DFT results

double perovskite barium indium niobate; r²SCAN; mass per unit volume 6.70 g/cc; energy relative to competing phases -61 meV per atom; energy of cohesion 5.90 eV/atom
N2S3Cl (Pbca); HSE06+D3; total magnetic moment per atom 0.0 μ_B/atom
HfTi2O5 (Cc); r2SCAN+U; mass per unit volume 6.58 g/cc; energy relative to competing phases 26 meV per atom
TiZnSn6 (P-3); r²SCAN; heat of formation 0.0 eV/atom
CuGaSe2 (P-4m2); r²SCAN; bulk modulus 70 GPa [measured: CuGaSe2 (chalcopyrite, I-42d): bulk modulus 71 GPa]
A-type Y2O3 (P-3m1); r²SCAN; bulk modulus 151 GPa [measured: Y2O3 (Ia-3): bulk modulus 145 GPa]
La5Cr5O14 (Pmc2_1); r2SCAN+U; maximum local moment m_max 2.83 μ_B; volume magnetization μ_0M 0.00 T; E(lowest non-FM order) − E(FM) -141 meV per magnetic atom
Er2Mn3Co4B6 (R-3m); r²SCAN (remark: 4f moments left out; the magnetic order is undecided); total magnetic moment per atom 1.1 μ_B/atom
BiGa3O6 (Pbcm); r²SCAN; total magnetic moment per atom 0.0 μ_B/atom
hafnium oxynitrate (Immm); r2SCAN+rVV10; heat of formation -1.2 eV/atom
V2CuSn (P4mm); r²SCAN; average volume per atom 15 Å3/atom
Ti3B (Pnma); r²SCAN; average volume per atom 14 Å3/atom
Ge3WN6 (P-6m2); r²SCAN; mass per unit volume 6.44 g/cc; energy relative to competing phases 33 meV per atom; energy of cohesion 5.06 eV/atom
Co3Te4 (Fd-3m); r²SCAN; mass per unit volume 7.45 g/cc; energy relative to competing phases 58 meV per atom; energy of cohesion 3.41 eV/atom; Fermi-level density of states 0.25 per eV per atom
V2SiO6 (P21/c); r2SCAN+U (remark: the magnetic order is undecided); total magnetic moment per atom 0.2 μ_B/atom
Y3GeTaCl5 (P21/m); r2SCAN+rVV10; mass per unit volume 4.87 g/cc; energy relative to competing phases 352 meV per atom; energy of cohesion 4.91 eV/atom; Fermi-level density of states 0.22 per eV per atom
MgPd3 (P6_3/mmc); r²SCAN; total magnetic moment per atom 0.0 μ_B/atom
Fe4S3 (I4/mmm); r2SCAN+rVV10; maximum local moment m_max 3.26 μ_B; volume magnetization μ_0M 0.00 T; absolute DOS spin polarization at E_F 0.00 %; E(lowest non-FM order) − E(FM) -85 meV per magnetic atom
cubic dicalcium silicide; r²SCAN; rigidity modulus 27 GPa; Young's modulus (Y) 66 GPa
zinc thiogallate (Fd-3m); r²SCAN; rigidity modulus 41 GPa; Young's modulus (Y) 106 GPa
GeBN2Cl (P1); r2SCAN+rVV10; heat of formation -0.9 eV/atom
MgRu3Sb3 (P-6m2); r2SCAN+rVV10; average volume per atom 18 Å3/atom
Ni4Cu (R-3m); PBEsol (remark: the magnetic order is undecided); maximum local moment m_max 0.67 μ_B; volume magnetization μ_0M 0.49 T; absolute DOS spin polarization at E_F 75 %; E(lowest non-FM order) − E(FM) 3 meV per magnetic atom
Hf3WN6 (Ia-3); r²SCAN; average volume per atom 12 Å3/atom
FeGa2S5 (Pnnm); r2SCAN+rVV10; maximum local moment m_max 3.30 μ_B; volume magnetization μ_0M 0.00 T; E(lowest non-FM order) − E(FM) -109 meV per magnetic atom
tellurium (Pm-3m); r2SCAN+D4; rigidity modulus 9 GPa; Young's modulus (Y) 25 GPa [measured: Te (P3121): Young's modulus 41 GPa; Te (trigonal, P3121): shear modulus 16 GPa]
Zn2SnTe4 (Pmn21); r2SCAN+rVV10; calculated minimum direct band gap 1.00 eV
Ti4B2N (C2/m); HSE06; bulk modulus calculated with the HSE06 hybrid functional 214 GPa; modulus of rigidity from HSE06 178 GPa; Young's modulus E from the HSE06 hybrid functional 418 GPa
Bi2Ga4O8(O2) (Pnma); r2SCAN+rVV10; average volume per atom 12 Å3/atom
ZrTa5C2 (P21/m); r²SCAN; heat of formation -0.5 eV/atom
CoMnCr2Te6 (P-31m); r2SCAN with spin-orbit coupling, self-consistent; self-consistent r2SCAN magnetocrystalline anisotropy constant K 0.67 MJ/m³; magnetocrystalline anisotropy energy (MAE) per magnetic atom from self-consistent r²SCAN calculations 0.264 meV
PtIn2Se5 (R-3m); r2SCAN+rVV10; mass per unit volume 7.28 g/cc; energy relative to competing phases 27 meV per atom; energy of cohesion 3.68 eV/atom; Fermi-level density of states 0.10 per eV per atom